{"compound": "baddeleyite-type hafnium oxide", "system": "S_{O}, O sublattice position coordinated by 3 Hf atoms, mean separation 2.08 Å, total spin magnetization 0 μB (charge state +4), 1 μB (charge state +3), metastable state of the +3 defect", "method": "hybrid DFT (HSE06)", "remark": "it has rearranged away from the named sites; the same atoms are lower as another defect; one charge is never the lowest (negative U); the host also self-traps holes; such barriers missed their lab check, and real ones can be far lower", "classical capture barrier from the configuration-coordinate curves (hole capture at charge +3) [eV]": 0.06, "Marcus capture barrier (hole capture at charge +3) [eV]": 0.00}